Q: What does r2SCAN give for Cr3WSi8 (chromium tungsten silicide) in C222, orthorhombic?
A: The average distance d_avg from W to the 10 nearest atoms is 2.564 Å.